Calculated properties

Formula  Symmetry  System  Functional  Mass per unit volume [g/cm3]  Nearest-neighbor distance averaged over all atoms [Å]  Cell parameter a [Å]  Cell parameter along the c axis [Å]  Mean Se–neighbor distance (3 nearest neighbors) [Å]  Mean S–neighbor distance (3 nearest neighbors) [Å]
Zn2VSe2S2  P-4  superlattice, 2/2 stacking  r2SCAN  4.236  2.311  5.433  10.72  2.413  2.306